compound  symmetry  functional  static relative permittivity
Sn6SiO8  #216  GGA-PBEsol  14.1
CsAgCaTe2  #119  r2SCAN meta-GGA  9.8